Within a collision-limit estimate on ωB97M-V//PBE0-D3(BJ), the gas-phase reaction OsO4 → OsO3 + O (remark: not checked against measurements; unsure, as CCSD(T) disagrees) is found to have a log10 of the upper limit to the high-pressure-limit rate constant (s⁻¹) at 200 °C of -24.8, a log10 of the upper limit to the high-pressure-limit rate constant (s⁻¹) at 300 °C of -17.3 and a log10 of the upper limit to the high-pressure-limit rate constant (s⁻¹) at 400 °C of -12.0.

Within a collision-limit estimate on r²SCAN-D4//PBE0-D3(BJ), the gas-phase reaction [InMe2Cl]2 → 2 InMe2Cl (remark: not checked against measurements) is found to have a log10 of the upper limit to the high-pressure-limit rate constant (s⁻¹) at 200 °C of 3.1, a log10 of the upper limit to the high-pressure-limit rate constant (s⁻¹) at 300 °C of 5.8 and a log10 of the upper limit to the high-pressure-limit rate constant (s⁻¹) at 400 °C of 7.6.